Calculated properties

According to r²SCAN+rVV10, a free-standing (010) film of 2 cation layers cut from polar orthorhombic (Pca21) Hf0.5Zr0.5O2 (polar axis c, Hf and Zr in alternate planes, bare) (remark: the same calculation in HSE06 missed its lab check; it may have no barrier to the lower form; only metastable; the k-mesh can miss a band edge) has an ionisation energy (from the bulk band edge, mean of both faces) of 7.25 eV.